Computed values

At the r2SCAN on r2SCAN+rVV10 geometries level, a Si atom (in Cl3Si; bonded to 3 Cl, and to Al of the surface) of the adsorbed product of the step SiCl4 → SiCl3* + Cl* on Al(111) (clean surface) (adsorption density 0.91 nm⁻²) (remark: the product may have lower forms) shows a Bader charge on Si in the ground state of 1.54 e, an atoms-in-molecules (AIM) charge on Si with the core vacancy present and its charge counted of 1.14 e and an adsorbate Bader electron gain in the core-hole state (overstates charge transfer) of 0.62.
According to r2SCAN meta-GGA, an oxygen vacancy defect adjacent to yttrium replacing zirconium in zircon (ZrSiO₄) (charge -1, atom: Si with 3 O at 1.67 to 1.69 Å, 1.4 Å from the defect) (remark: the vacancy's electrons may be shared out unevenly) has a ground-state Bader charge of Si of 1.86 e and a Bader charge difference Δq of Si (defective minus pristine crystal) of -1.33 e.